First-principles data

the intermediate in the aqueous cleavage of the Si-O bond of Si(OSiH3)(OH)2-OSiH3 (a cluster model of SiO2) by F⁻ (6 further explicit waters, etchant at 1 mol/L, associative path; at this point: adduct) was studied in ωB97M-V/SMD//B3LYP-D4, where its Si-O Wiberg bond order (bond to the leaving group) equals 0.52, its intrinsic atomic orbital charge on the central Si equals 1.89 e, its intrinsic atomic orbital charge on the leaving O equals -1.02 e and its Si-F Wiberg bond order (new bond) equals 0.48.
Within r²SCAN on HSE06 geometries, Ga on Si's site next to interstitial Li in alpha-quartz SiO2 (space group P3221) (charge -1, spin 1/2, about C1 symmetry, nucleus: O with 1 Si at 1.58 Å, 1 Li at 1.82 Å and 1 Ga at 2.01 Å, 2.01 Å from the atom with the most spin) (remark: this charge is never the stable one; in a test radical the isotropic part was over 25% off the all-electron value) is found to have an isotropic ¹⁷O hyperfine coupling a of -31.5 MHz and an axial ¹⁷O hyperfine coupling b (A∥ = a + 2b) of -1.34 MHz.
the reaction Sc(N(CH3)2)3(g) + 3/2 Si2Cl6(g) → ScSi(s) + 2 SiCl4(g) + 3 CH3NCH2(g) + H2(g) + HCl(g) was studied in ωB97M(2) with measured sublimation enthalpies and rev-vdW-DF2's formation energy of the solid (remark: the same calculation in ωB97M-V missed its lab check), where its reaction enthalpy at 298 K equals 2.69 eV.
Within r²SCAN on r²SCAN+rVV10 geometries, an N atom (bonded to 2 C and Zr; one of 2 alike) of intact adsorbed Zr(NMe2)4 on pristine GaAs (110) facet (adsorbed at an areal density of 0.74/nm²) is found to have a Bader charge of N (ground state) of -1.28 e, a Bader charge of N (with the core hole, counting its charge) of -1.20 e, an adsorbate's gain of Bader electrons with the core hole (which overstates the charge transfer) of 0.27 and a range of the initial-state N 1s shifts over the like atoms (highest less lowest) of 0.07 eV.
The reaction WCl5 → WCl4* + Cl* (dissociative adsorption) on bare α-Al2O3(0001) (computational cell spanning 1.37 nm^2) was studied in RPBE//r²SCAN+rVV10 (remark: r2SCAN+rVV10 missed its lab check on barriers), where its activation barrier (from the adsorbed state) equals 1.03 eV, its transition-state energy (relative to the separated reactants) equals -0.88 eV and its reverse barrier equals 0.48 eV.
Within r²SCAN, the (Si(Ge)–Li(i)) defect complex in α-germanium (at the measured lattice, charge +1, C2v symmetry, local vibrational mode: the 5th highest of 6, shared by the defect's Si and Li) is found to have an isotope shift of the harmonic wavenumber (⁶Li in place of ⁷Li at the defect's Li) of 7.9 cm-1 and an isotope shift of the harmonic wavenumber (³⁰Si in place of ²⁸Si at the defect's Si) of -5.0 cm-1.
The (Y(Hf)–Zr(Hf)) defect complex in HfO2 (hafnia) (space group #29) (charge 0, spin 1/2, about C1 symmetry, nucleus: O with 3 Hf at 2.05 to 2.15 Å, 2.7 Å from the atom with the most spin) was studied in r²SCAN on HSE06 geometries (remark: the electron may be partly the host's own; in a test radical the isotropic part was over 25% off the all-electron value), where its isotropic ¹⁷O hyperfine coupling a equals -8.46 MHz and its axial ¹⁷O hyperfine coupling b (A∥ = a + 2b) equals -9.20 MHz.
the reaction N2O* → N2* + O* on Rh(111) precovered with 3.0 CH2CHCH2 per nm² (1.01 nm² cell) was studied in r²SCAN+rVV10//rev-vdW-DF2 (remark: not checked against measurements; the slab's lower magnetic state isn't used), where its reaction energy (each species adsorbed separately) equals -2.52 eV.